{"compound": "AsInSeZn", "space_group": "#31", "method": "r2SCAN+rVV10", "shear modulus [GPa]": 28, "Young's modulus E [GPa]": 74}
{"compound": "Ru3SiV2", "space_group": "#65", "method": "r2SCAN meta-GGA", "shear modulus [GPa]": 126, "Young's modulus E [GPa]": 326}
{"compound": "Cu2GeSeTe2", "space_group": "#9", "method": "r2SCAN meta-GGA", "shear modulus [GPa]": 25, "Young's modulus E [GPa]": 66}
{"compound": "AsBiHg", "space_group": "#31", "method": "r2SCAN+rVV10", "shear modulus [GPa]": 19, "Young's modulus E [GPa]": 49}
{"compound": "MnPtZn2", "space_group": "Pmmn", "method": "r2SCAN meta-GGA", "shear modulus [GPa]": 55, "Young's modulus E [GPa]": 145}
{"compound": "LiSbSe3Sn", "space_group": "#14", "method": "r2SCAN+rVV10", "shear modulus [GPa]": 18, "Young's modulus E [GPa]": 44}
{"compound": "Ge3NaP3", "space_group": "#26", "method": "r2SCAN meta-GGA", "shear modulus [GPa]": 21, "Young's modulus E [GPa]": 51}
{"compound": "Li2AuGe", "space_group": "F-43m", "method": "r2SCAN+rVV10", "shear modulus [GPa]": 38, "Young's modulus E [GPa]": 97}
{"compound": "AsCdLiO4", "space_group": "#63", "method": "r2SCAN+rVV10", "shear modulus [GPa]": 37, "Young's modulus E [GPa]": 99}
{"compound": "AgCuAl2S4", "space_group": "I-42m", "method": "r2SCAN+rVV10", "shear modulus [GPa]": 27, "Young's modulus E [GPa]": 73}
{"compound": "Ca3PbSe4", "space_group": "#47", "method": "r2SCAN meta-GGA", "shear modulus [GPa]": 33, "Young's modulus E [GPa]": 82}
{"compound": "CrN2Ti", "space_group": "#166", "method": "r2SCAN+rVV10", "shear modulus [GPa]": 197, "Young's modulus E [GPa]": 480}